Ga3P6N13 (R3m), (01-12) surface
functional: r2SCAN
remark: may be polar
γ_surf: 2.02 J/m²

Ni(BF4)F (Pnma), (012) surface
functional: r2SCAN+U+rVV10
remark: perhaps lowered by a distortion
γ_surf: 0.50 J/m²

TaWSi3P (Amm2, no. 38), (100) facet
functional: r2SCAN
γ_surf: 1.99 J/m²

Li2Cu8Mg2As4S13 (I222, no. 23), (100) facet
functional: r2SCAN
γ_surf: 0.39 J/m²